{"formula": "CMo₄N₅Ta₂", "sg": "P3m1", "case": "ε_biax = -2% in the (0001) plane", "xc": "DFT (PBE)", "unit-cell parameter a [angstrom]": 2.839, "c lattice constant [angstrom]": 17.45, "volumetric mass density [g/cm³]": 11.28, "mean NN distance [angstrom]": 2.176, "distance from tantalum to the closest atom in its first coordination shell [angstrom]": 2.199, "largest Ta–ligand distance in the first coordination shell [angstrom]": 2.229}
{"formula": "MoS₄V", "sg": "P6̄m2", "case": "ε_biax = -1.2% in the (0001) plane", "xc": "optB88-vdW", "magnetic moment per atom [μB/atom]": 0.12}
{"formula": "NiAs-type manganese selenide", "case": "ε_biax = -2% in the (0001) plane", "xc": "DFT-LDA", "remark": "without LO-TO splitting", "highest-frequency Γ mode without LO–TO splitting [cm-1]": 211}
{"formula": "BiCuO₂", "sg": "R3̄m", "xc": "SevenNet-l3i5 (machine-learned potential)", "remark": "without LO-TO splitting", "highest-frequency Γ mode without LO–TO splitting [cm-1]": 372}
{"formula": "Mg₁₄NaNb", "sg": "P6̄m2", "xc": "WC", "density of states within about 0.4 eV of the Fermi energy [states/eV per atom]": 0.544}
{"formula": "Cd₂CuGaS₄", "sg": "I4̄2m", "case": "ε_biax = -3.6% in the (100) plane", "xc": "PET-MAD-S 1.6 (machine-learned potential)", "min. optical phonon freq. at Γ (imag. as negative) [cm-1]": 52.34}
{"formula": "Mn₁₂P₇Sm₂", "sg": "P6̄", "xc": "DFT (PBE)", "E_form [eV per atom]": -0.68}
{"formula": "Hf", "sg": "P6/mmm", "xc": "MACE-MPA-0 (machine-learned potential)", "θ_D from elastic constants [K]": 264.7, "experimental value": "Hf (hcp (α), P63/mmc): Debye temperature 256 K (0 K)"}
{"formula": "As₄LaLi₆Y", "sg": "P2/m", "xc": "SevenNet-0+D3(BJ) (machine-learned potential)", "remark": "without LO-TO splitting", "highest-frequency Γ mode without LO–TO splitting [cm-1]": 405}
{"formula": "Ag2CuBr3", "sg": "P-3m1", "xc": "DFT (PBEsol)", "remark": "without LO-TO splitting", "highest-frequency Γ mode without LO–TO splitting [cm-1]": 146}
{"formula": "AsIn₃Sb₂", "sg": "I4̄m2", "xc": "PBEsol+D3(BJ)", "cell volume per atom [A^3/atom]": 31.9}
{"formula": "calcite-type scandium borate", "sg": "R3̄c", "xc": "DFT (PBEsol)", "theoretical E_g (direct) [eV]": 4.266}
{"formula": "Ge₅Si₄Sn", "sg": "R3m", "case": "ε_biax = +1% in the (0001) plane", "xc": "DFT (PBEsol)", "unit-cell parameter a [angstrom]": 4.030, "c lattice constant [angstrom]": 48.87, "volumetric mass density [g/cm³]": 4.306, "mean NN distance [angstrom]": 2.419, "distance from silicon to the closest atom in its first coordination shell [angstrom]": 2.381, "largest Si–ligand distance in the first coordination shell [angstrom]": 2.447}
{"formula": "Ge₂HfSi₂Ti₃", "sg": "Pm", "case": "external pressure of 3 GPa", "xc": "DFT-LDA", "cell volume per atom [A^3/atom]": 15.1}
{"formula": "PdRu₄Si", "sg": "P6̄m2", "xc": "DFT (PBE)", "E_form [eV per atom]": 0.18}
{"formula": "Si₃Sn", "sg": "P3m1", "xc": "LAK", "E_form [eV per atom]": 0.19}